Calculated properties

We ran HSE06@PBE on ordered Ga0.5Al0.5Sb (P3m1, #156) (+1% strain applied along the [1-100] axis) and found that its calculated Eg (direct) is 0.736 eV.